Calculations on MgZrCdTl in Pmmm, orthorhombic with DFT-r2SCAN yield an electric field gradient (EFG) Vzz at magnesium nuclei of 1.52 ×10²¹ V/m², a (Vxx − Vyy)/Vzz at the Mg site of 0.45, an absolute value of the nuclear quadrupole coupling constant of magnesium of 7.33 MHz, a max. NQR freq. (Mg) of 2.12 MHz, an electric field gradient (EFG) Vzz at zirconium nuclei of -1.24 ×10²¹ V/m² and a (Vxx − Vyy)/Vzz at the Zr site of 0.65. With r²SCAN+rVV10, we obtain for Na₃La₂NpSe₆ in C2/m, monoclinic an electric field gradient (EFG) Vzz at lanthanum nuclei of 3.61 ×10²¹ V/m², a (Vxx − Vyy)/Vzz at the La site of 0.04, an absolute value of the nuclear quadrupole coupling constant of lanthanum of 18.0 MHz and a max. NQR freq. (La) of 3.85 MHz. Calculations on BaSr(SeO₄)₂ in R3̄, rhombohedral with DFT-r2SCAN yield an electric field gradient (EFG) Vzz at barium nuclei of -6.28 ×10²¹ V/m², a (Vxx − Vyy)/Vzz at the Ba site of 0.00, an absolute value of the nuclear quadrupole coupling constant of barium of 35.8 MHz, a max. NQR freq. (Ba) of 17.9 MHz, an electric field gradient (EFG) Vzz at strontium nuclei of -1.21 ×10²¹ V/m² and a (Vxx − Vyy)/Vzz at the Sr site of 0.00. With DFT-r2SCAN, we obtain for ZrPd₂Zn₃ in P6/mmm, hexagonal an electric field gradient (EFG) Vzz at zirconium nuclei of 11.6 ×10²¹ V/m², a (Vxx − Vyy)/Vzz at the Zr site of 0.00, an absolute value of the nuclear quadrupole coupling constant of zirconium of 49.3 MHz, a max. NQR freq. (Zr) of 14.8 MHz, an electric field gradient (EFG) Vzz at zinc nuclei of 5.33 ×10²¹ V/m² and a (Vxx − Vyy)/Vzz at the Zn site of 0.91. Calculations on Sr₂ZnO₂Cl₂ in I4/mmm, tetragonal with DFT-r2SCAN yield an electric field gradient (EFG) Vzz at chlorine nuclei of 1.11 ×10²¹ V/m², a (Vxx − Vyy)/Vzz at the Cl site of 0.00, an absolute value of the nuclear quadrupole coupling constant of chlorine of 2.20 MHz and a max. NQR freq. (Cl) of 1.10 MHz. With DFT-r2SCAN, we obtain for Li₄Zn(NH₂)₆ in C222₁, orthorhombic an electric field gradient (EFG) Vzz at zinc nuclei of -1.70 ×10²¹ V/m², a (Vxx − Vyy)/Vzz at the Zn site of 0.17, an absolute value of the nuclear quadrupole coupling constant of zinc of 5.02 MHz and a max. NQR freq. (Zn) of 1.50 MHz. With r²SCAN+rVV10, we obtain for KGaHfCl6 in P-31c an electric field gradient (EFG) Vzz at potassium nuclei of 1.05 ×10²¹ V/m², a (Vxx − Vyy)/Vzz at the K site of 0.00, an absolute value of the nuclear quadrupole coupling constant of potassium of 1.53 MHz, a max. NQR freq. (K) of 0.765 MHz, an electric field gradient (EFG) Vzz at gallium nuclei of 1.01 ×10²¹ V/m² and a (Vxx − Vyy)/Vzz at the Ga site of 0.00. With DFT-r2SCAN, we obtain for CaPdAs in I4₁md, tetragonal an electric field gradient (EFG) Vzz at calcium nuclei of -0.43 ×10²¹ V/m², a (Vxx − Vyy)/Vzz at the Ca site of 0.95, an absolute value of the nuclear quadrupole coupling constant of calcium of 0.419 MHz, a max. NQR freq. (Ca) of 0.081 MHz, an electric field gradient (EFG) Vzz at arsenic nuclei of -2.78 ×10²¹ V/m² and a (Vxx − Vyy)/Vzz at the As site of 0.71. With DFT-r2SCAN, we obtain for MgBeSi₂As₄ in I4̄, tetragonal an electric field gradient (EFG) Vzz at magnesium nuclei of 0.128 ×10²¹ V/m², a (Vxx − Vyy)/Vzz at the Mg site of 0.00, an absolute value of the nuclear quadrupole coupling constant of magnesium of 0.617 MHz, a max. NQR freq. (Mg) of 0.185 MHz, an electric field gradient (EFG) Vzz at beryllium nuclei of 0.112 ×10²¹ V/m² and a (Vxx − Vyy)/Vzz at the Be site of 0.00. Calculations on LuNi₄Sn in F4̄3m, cubic with DFT-r2SCAN yield an electric field gradient (EFG) Vzz at lutetium nuclei of 0.00 ×10²¹ V/m², an electric field gradient (EFG) Vzz at nickel nuclei of -4.73 ×10²¹ V/m², a (Vxx − Vyy)/Vzz at the Ni site of 0.00, an absolute value of the nuclear quadrupole coupling constant of nickel of 18.5 MHz, a max. NQR freq. (Ni) of 9.26 MHz and an electric field gradient (EFG) Vzz at tin nuclei of 0.00 ×10²¹ V/m². Calculations on tetragonal double perovskite barium holmium tantalate with DFT-r2SCAN yield an electric field gradient (EFG) Vzz at barium nuclei of -2.23 ×10²¹ V/m², a (Vxx − Vyy)/Vzz at the Ba site of 0.00, an absolute value of the nuclear quadrupole coupling constant of barium of 12.7 MHz, a max. NQR freq. (Ba) of 6.37 MHz, an electric field gradient (EFG) Vzz at tantalum nuclei of 0.194 ×10²¹ V/m² and a (Vxx − Vyy)/Vzz at the Ta site of 0.00. Calculations on KHgI₃·H₂O in Pna2₁, orthorhombic with r²SCAN+rVV10 yield an electric field gradient (EFG) Vzz at potassium nuclei of -2.26 ×10²¹ V/m², a (Vxx − Vyy)/Vzz at the K site of 0.71, an absolute value of the nuclear quadrupole coupling constant of potassium of 3.29 MHz, a max. NQR freq. (K) of 1.78 MHz, an electric field gradient (EFG) Vzz at oxygen nuclei of -15.0 ×10²¹ V/m² and a (Vxx − Vyy)/Vzz at the O site of 0.81.